Simulation summary

Within RPBE on rescaled r2SCAN geometries, a suspended (101)-oriented film, 0.59 nm in thickness, of MoSi2 [I4/mmm, tetragonal] (conduction along [1-1-1] at 300 K, slab of 6 atomic layers cleaved to leave Si 0.99 Å above the underlying Mo plane on each face, ordered array of 7.4 F adatoms per nm² on the upper face) (remark: not checked against measurements) is found to have a ballistic-limit G/W (chemical potential shift Δμ = -0.2 eV) of 2.26 G₀/nm, a ballistic-limit G/W (chemical potential shift Δμ = -0.1 eV) of 2.58 G₀/nm, a ballistic-limit G/W (chemical potential shift Δμ = +0.1 eV) of 2.69 G₀/nm and a ballistic-limit G/W (chemical potential shift Δμ = +0.2 eV) of 2.30 G₀/nm.
Within RPBE on rescaled r2SCAN geometries, a free-standing 1.18 nm thick (001) film of NbAs [I41md] (8 atomic layers, unlike faces with the top one Nb-terminated, with 8.3 O atoms/nm² adsorbed in an ordered layer on the top face, 300 K, current along the more conductive in-plane <100> axis) (remark: not checked against measurements) is found to have a ballistic-limit G/W (chemical potential shift Δμ = -0.2 eV) of 6.40 G₀/nm, a ballistic-limit G/W (chemical potential shift Δμ = -0.1 eV) of 5.60 G₀/nm, a ballistic-limit G/W (chemical potential shift Δμ = +0.1 eV) of 3.99 G₀/nm and a ballistic-limit G/W (chemical potential shift Δμ = +0.2 eV) of 4.25 G₀/nm.
Within RPBE on rescaled r2SCAN geometries, a free-standing 2.24 nm thick (110) film of W [Im-3m] (10 atomic layers, 300 K, current along [1-1-1]) (remark: not checked against measurements) is found to have a Sharvin conductance per unit width of 28.4 G₀/nm, a conductance per unit cross-section in the ballistic limit of 0.973 ×10¹⁵ S/m², a ballistic G/A as a fraction of the bulk value of 1.13 and a ratio of electrical conductivity to that of the bulk for a common constant relaxation time of 0.948.
A suspended (110)-oriented film, 1.09 nm in thickness, of Ir [Fm-3m, cubic] (thickness: 8 atomic layers, top-side adsorbate: ordered Cl at 9.5 atoms/nm², temperature: 300 K, transport direction: [1-10]) was studied in DFT (r2SCAN) (remark: not checked against measurements; magnetic here, unlike the bulk, perhaps spuriously; functionals differ widely on its moments; the adsorbed atoms are so close that they probably repel and overlap), where its Sharvin conductance per unit width equals 19.3 G₀/nm, its conductance per unit cross-section in the ballistic limit equals 1.37 ×10¹⁵ S/m², its ballistic G/A as a fraction of the bulk value equals 0.683, its ratio of electrical conductivity to that of the bulk for a common constant relaxation time equals 0.498 and its relative contribution of the majority spin channel to the total ballistic conductance equals 55 %.
A free-standing 3.1 nm thick (111) film of Cu [Fm-3m] (15 atomic layers, with 9 N atoms/nm² adsorbed in an ordered layer on the top face, 300 K, current along [10-1]) was studied in PBEsol on rescaled r2SCAN geometries (remark: not checked against measurements), where its ballistic-limit G/W (chemical potential shift Δμ = -0.2 eV) equals 32.6 G₀/nm, its ballistic-limit G/W (chemical potential shift Δμ = -0.1 eV) equals 32.7 G₀/nm, its ballistic-limit G/W (chemical potential shift Δμ = +0.1 eV) equals 33.0 G₀/nm and its ballistic-limit G/W (chemical potential shift Δμ = +0.2 eV) equals 31.8 G₀/nm.
Within RPBE on rescaled r2SCAN geometries, a suspended (100)-oriented film, 1.1 nm in thickness, of CoSi [P2_13, cubic] (thickness: 20 atomic layers, both terminations: Co/Si, cut 0.87 Å above the next Co/Si layer, top-face adsorbate: F (ordered, 5.2 atoms/nm²), T: 300 K, current: in-plane <100> axis of lower conductance) (remark: not checked against measurements; functionals differ widely on its moments) is found to have a Sharvin conductance per unit width of 2.99 G₀/nm, a conductance per unit cross-section in the ballistic limit of 0.208 ×10¹⁵ S/m², a ballistic G/A as a fraction of the bulk value of 2.76, a ratio of electrical conductivity to that of the bulk for a common constant relaxation time of 2.08, a relative contribution of the majority spin channel to the total ballistic conductance of 55 % and a ballistic conductance normalized to the clean-film value in the same crystallographic direction of 0.750.
Within PBEsol on rescaled r2SCAN geometries, a suspended (100)-oriented film, 0.64 nm in thickness, of Mo2N [I4_1/amd, tetragonal] (3-layer slab at 300 K, current in the [010] direction) (remark: not checked against measurements) is found to have a Sharvin conductance per unit width of 6.10 G₀/nm, a conductance per unit cross-section in the ballistic limit of 0.746 ×10¹⁵ S/m², a ballistic G/A as a fraction of the bulk value of 0.782 and a ratio of electrical conductivity to that of the bulk for a common constant relaxation time of 0.770.
A suspended (110)-oriented film, 2.9 nm in thickness, of Mo [Im-3m, cubic] (thickness: 13 atomic layers, top-side adsorbate: ordered N at 7.1 atoms/nm², temperature: 300 K, transport direction: [1-1-1]) was studied in RPBE on rescaled r2SCAN geometries (remark: not checked against measurements), where its ballistic-limit G/W (chemical potential shift Δμ = -0.2 eV) equals 36.8 G₀/nm, its ballistic-limit G/W (chemical potential shift Δμ = -0.1 eV) equals 37.1 G₀/nm, its ballistic-limit G/W (chemical potential shift Δμ = +0.1 eV) equals 36.9 G₀/nm and its ballistic-limit G/W (chemical potential shift Δμ = +0.2 eV) equals 41.0 G₀/nm.
A free-standing 2.2 nm thick (111) film of Rh [Fm-3m] (10 atomic layers, 300 K, current along [10-1]) was studied in PBEsol + non-self-consistent spin-orbit coupling on rescaled r2SCAN geometries (remark: not checked against measurements; functionals differ widely on its moments), where its Sharvin conductance per unit width equals 53.4 G₀/nm, its conductance per unit cross-section in the ballistic limit equals 1.90 ×10¹⁵ S/m², its ballistic G/A as a fraction of the bulk value equals 0.831 and its ratio of electrical conductivity to that of the bulk for a common constant relaxation time equals 0.656.
Within PBEsol + non-self-consistent spin-orbit coupling on rescaled r2SCAN geometries, a suspended (10-10)-oriented film, 1.12 nm in thickness, of MoP [P-6m2, hexagonal] (8 atomic planes, asymmetric terminations, P-terminated upper surface with an ordered array of 9.7 H adatoms per nm², 300 K, current parallel to [1-210]) (remark: not checked against measurements) is found to have a ballistic-limit G/W (chemical potential shift Δμ = -0.2 eV) of 8.16 G₀/nm, a ballistic-limit G/W (chemical potential shift Δμ = -0.1 eV) of 7.95 G₀/nm, a ballistic-limit G/W (chemical potential shift Δμ = +0.1 eV) of 7.51 G₀/nm and a ballistic-limit G/W (chemical potential shift Δμ = +0.2 eV) of 7.91 G₀/nm.
Within DFT (r2SCAN), a suspended (10-10)-oriented film, 0.7 nm in thickness, of Ru [P6_3/mmc, hexagonal] (6 atomic planes, Ru termination top and bottom with bulk-truncated d12 = 0.78 Å, ordered F adsorption on the top side, coverage 8.7 atoms/nm², 300 K, I ∥ [1-210]) (remark: not checked against measurements; magnetic here, unlike the bulk, perhaps spuriously; functionals differ widely on its moments) is found to have a Sharvin conductance per unit width of 12.5 G₀/nm, a conductance per unit cross-section in the ballistic limit of 1.38 ×10¹⁵ S/m², a ballistic G/A as a fraction of the bulk value of 0.944, a ratio of electrical conductivity to that of the bulk for a common constant relaxation time of 0.681, a relative contribution of the majority spin channel to the total ballistic conductance of 50 % and a ballistic conductance normalized to the clean-film value in the same crystallographic direction of 0.848.
A suspended (110)-oriented film, 4.02 nm in thickness, of IrAl [Pm-3m, cubic] (19-layer slab at 300 K, current in the [1-10] direction) was studied in PBEsol on rescaled r2SCAN geometries (remark: not checked against measurements), where its ballistic-limit G/W (chemical potential shift Δμ = -0.2 eV) equals 13.6 G₀/nm, its ballistic-limit G/W (chemical potential shift Δμ = -0.1 eV) equals 14.0 G₀/nm, its ballistic-limit G/W (chemical potential shift Δμ = +0.1 eV) equals 14.8 G₀/nm and its ballistic-limit G/W (chemical potential shift Δμ = +0.2 eV) equals 17.7 G₀/nm.
Within RPBE on rescaled r2SCAN geometries, a suspended (100)-oriented film, 1.29 nm in thickness, of NiAl [Pm-3m, cubic] (9 atomic layers thick, Al-terminated top and bottom, top side covered with 6.1 ordered F adatoms per nm², current in the [011] direction at 300 K) (remark: not checked against measurements) is found to have a Sharvin conductance per unit width of 16.4 G₀/nm, a conductance per unit cross-section in the ballistic limit of 0.968 ×10¹⁵ S/m², a ballistic G/A as a fraction of the bulk value of 0.971, a ratio of electrical conductivity to that of the bulk for a common constant relaxation time of 0.887 and a ballistic conductance normalized to the clean-film value in the same crystallographic direction of 1.01.
Within DFT (r2SCAN), a free-standing 1.98 nm thick (111) film of TiSi2 [Fddd] (with a the shortest axis and c the longest, 32 atomic layers, both faces Si-terminated and cut 0.28 Å above the next Si layer, 300 K, current along [10-1]) (remark: not checked against measurements; partly reconstructed from the ideal cut) is found to have a ballistic-limit G/W (chemical potential shift Δμ = -0.2 eV) of 12.0 G₀/nm, a ballistic-limit G/W (chemical potential shift Δμ = -0.1 eV) of 11.9 G₀/nm, a ballistic-limit G/W (chemical potential shift Δμ = +0.1 eV) of 9.45 G₀/nm and a ballistic-limit G/W (chemical potential shift Δμ = +0.2 eV) of 8.89 G₀/nm.
A suspended (111)-oriented film, 1.89 nm in thickness, of Al3Sc [Pm-3m, cubic] (thickness: 8 atomic layers, top-side adsorbate: ordered H at 3.5 atoms/nm², temperature: 300 K, transport direction: [10-1]) was studied in DFT (r2SCAN) (remark: not checked against measurements), where its ballistic-limit G/W (chemical potential shift Δμ = -0.2 eV) equals 9.93 G₀/nm, its ballistic-limit G/W (chemical potential shift Δμ = -0.1 eV) equals 8.84 G₀/nm, its ballistic-limit G/W (chemical potential shift Δμ = +0.1 eV) equals 8.93 G₀/nm and its ballistic-limit G/W (chemical potential shift Δμ = +0.2 eV) equals 8.83 G₀/nm.
A suspended (10-10)-oriented film, 1.26 nm in thickness, of WC [P-6m2, hexagonal] (asymmetric slab of 10 atomic layers, C-terminated top surface, T = 300 K, transport along [0001]) was studied in DFT (r2SCAN) (remark: not checked against measurements; magnetic here, unlike the bulk, perhaps spuriously; functionals differ widely on its moments; another spin state competes), where its Sharvin conductance per unit width equals 9.07 G₀/nm, its conductance per unit cross-section in the ballistic limit equals 0.557 ×10¹⁵ S/m², its ballistic G/A as a fraction of the bulk value equals 2.51, its ratio of electrical conductivity to that of the bulk for a common constant relaxation time equals 2.05 and its relative contribution of the majority spin channel to the total ballistic conductance equals 48 %.